According to r²SCAN on HSE06 geometries, the hydrogen-vacancy pair (Hᵢ–V_Ga) in gallium nitride GaN (charge 0, spin 1, about Cs symmetry, nucleus: Ga with 4 N at 1.88 to 1.99 Å, 3.29 Å from the atom with the most spin, mean of 2 alike) has a nuclear quadrupole coupling constant (NQCC) of gallium-69 of -20.5 MHz and a Voronoi atomic spin population ρ of -0.002 electrons.

According to r²SCAN on HSE06 geometries, a vacancy of Ga in beta-Ga2O3 (space group C2/m) (charge -1, spin 1, on the Ga site with 4 O at a mean 1.84 Å, about C2h symmetry, nucleus: Ga with 6 O at 1.92 to 2.09 Å, 1.97 Å from the atom with the most spin, mean of 4 alike) has a nuclear quadrupole coupling constant (NQCC) of gallium-69 of 11.5 MHz and a Voronoi atomic spin population ρ of -0.007 electrons.

According to hybrid DFT (HSE06), the vacancy-aluminum pair (V_In–Al_Zn) in indium gallium zinc oxide InGaZnO₄ (space group #10) (Ga and Zn ordered in rows, charge -1, spin 1/2, on the In site with 6 O at a mean 2.19 Å, about Cs symmetry, nucleus: Ga with 5 O at 1.87 to 2.17 Å, 3.7 Å from the atom with the most spin, mean of 2 alike) has a nuclear quadrupole coupling constant (NQCC) of gallium-69 of 9.51 MHz, an electric field gradient asymmetry parameter of 0.41 and a Voronoi atomic spin population ρ of -0.001 electrons.